Calculated properties

Within r2SCAN+rVV10, Ti3SO5 (P31m) (remark: doubtful: it includes the strain energy of another functional's geometry) is found to have a ΔH$_{mix}$ relative to TiS$_2$ (P$\bar{3}$m1) and TiO$_2$ (P$\bar{3}$m1) of 16.64 meV per atom.